Computed values

## α-quartz SiO2(10-10) with 7.6 vicinal silanols per nm², recoil ejection of Si(OH) from the surface, kick along the outward normal to the group Si(OH) as a whole, which has 3 Si-O bonds to the surface and whose Si lies 1.35 Å below the highest atom, 1.31 nm² cell at 0 K
DFT (r2SCAN) results
mean length of its Si–O bonds with the surface prior to the kick: 1.62 Å
intragroup Si-O bond length before the kick: 1.62 Å
intragroup O-H bond length before the kick: 0.98 Å
initial net Bader charge of the group: 2.42 e
q(Si) of the kicked atom (Bader partitioning, before recoil): 3.22 e
mean partial charge from Bader analysis on the oxygen attached to it before momentum transfer: -1.62 e